Computed values

Fe0.5Pb0.5Pt3 (Pm-3m), randomly mixed alloy by r²SCAN => mixing energy 20.4 meV/atom, interaction parameter 0.327 eV per shared site, net spin moment 0.00 μB/atom, density 18.64 g/cm³, volume above Vegard's law 0.6 %